Simulation summary

At the DFT (r2SCAN) level, fcc Cu symmetric tilt Σ5 (310)/[001] GB with Pt solute (solute coverage of one atom per 0.81 nm²) (remark: this method missed its lab check) shows a segregation energy from a substitutional site in bulk Cu (negative if bound) (most stable site) of -0.37 eV.